DFT results

Q: What does r2SCAN give for Y5GaAl2 (I4/mcm)?
A: The Al quadrupolar coupling magnitude is 2.83 MHz and the highest pure quadrupole resonance frequency of aluminum is 0.777 MHz.

Task: estimate the r2SCAN result for Ba2Cu7Al12 (P-6).
Answer: ωp 3.77 eV, rms electron group velocity at EF 5.45 ×10⁵ m/s, figure of merit ρ0λ 19.8 ×10⁻¹⁶ Ω m², ωp,min 2.94 eV, largest intraband plasma frequency 5.04 eV and best-axis ρλ 11.6 ×10⁻¹⁶ Ω m²

Task: estimate the r2SCAN result for La14YIn (P4/mmm).
Answer: La 5d orbital occupancy per atom 2.3, La 5d-band center vs. EF (occupied states) -0.91 eV, La 4f orbital occupancy per atom 0.1, La 4f-band center vs. EF (occupied states) -0.58 eV, Y 4d orbital occupancy per atom 1.8 and Y 4d-band center vs. EF (occupied states) -0.78 eV

Task: estimate the r2SCAN result for RbBa2PtO4 (I4/mmm).
Answer: formation enthalpy -1.95 eV per atom